DFT results

| Compound | Symmetry | System | Theory | Remark | Result |
|---|---|---|---|---|---|
| clean TiN(100) | - | (2,4-dimethylpentadienyl)(ethylcyclopentadienyl)ruthenium adsorbed on a full inhibitor layer of butanal (bound by butanal → C4H7O* + ½ H2; 5.6 per nm²), less one molecule per cell,, 1.78 nm² slab cell, gas phase at 10 Pa | transition-state theory on rev-vdW-DF2//r²SCAN+rVV10 | not checked against measurements; with estimated vibrations | common logarithm of the fraction of sites occupied by the intact molecule at equilibrium at 250 °C, disregarding reactions -10.3 |
| alpha-quartz SiO2 | P3221 | interstitial F next to interstitial H, charge -1, spin 1/2, about C1 symmetry, nucleus: H with 1 Si at 2.18 Å and 3 O at 2.29 to 2.43 Å, part of the defect and with the most spin | HSE06 | this charge is never the stable one | ¹H A-tensor principal component of least magnitude 1401 MHz; ¹H hyperfine parameter A_2 (principal values ordered by magnitude) 1402 MHz; ¹H principal hyperfine coupling constant (largest in magnitude) 1411 MHz |
| isolated neutral Al–Hg diatomic system | - | classical trajectories on the repulsive branch of the lowest potential curve found, Al impinging on stationary Hg, laboratory impact energy | scalar-relativistic r²SCAN | not checked against measurements | nuclear contribution to the stopping cross section at 113 eV 97.0 eV Å²; nuclear contribution to the stopping cross section at 340 eV 179 eV Å²; nuclear contribution to the stopping cross section at 1135 eV 308 eV Å²; nuclear contribution to the stopping cross section at 3404 eV 464 eV Å² |
| columbium | Im-3m, No. 229 | free-standing wire, 1.06 nm across and running along [100],, 16 atoms per unit cell | r2SCAN | - | bond deficit of the ideal cut normalised to the bulk bond count (r_cut = 3.45 Å) 27 %; undercoordinated atom fraction (as cut, before relaxation) 75 % |